- orthorhombic CuMg$_{2}$Si [Amm2]: DFT-r2SCAN Cu 3d PDOS per atom integrated over occupied states 9.8, Cu 3d-band center vs. E$_{F}$ (occupied states) -3.56 eV, Si 3p PDOS per atom integrated over occupied states 3.9, Si 3p-band center vs. E$_{F}$ (occupied states) -3.20 eV
- triclinic C$_{5}$H$_{11}$F$_{4}$N$_{2}$P [P$\bar{1}$]: DFT-HSE06 computed E$_{g}$ 5.01 eV
- Hf4ZnC2Bi [P-6m2]: DFT-r2SCAN CIELAB lightness L* 78, colour parameter a* 0.00, CIELAB b* 14, CIELAB chroma C* 14
- AgTmTe2 [P-3m1]: r2SCAN+rVV10 shifted to the HSE06 gap (remark: 4f levels left out) computed onset–gap separation (E$_{onset}$ − E$_{gap}$) 0.71 eV, E$_{onset}$ (direct absorption, α = 10/μm) 2.05 eV, direct optical absorption coefficient α at λ = 589 nm 14 per μm, ideal PCE at 0.5 μm absorber thickness (direct transitions only) 13.7 %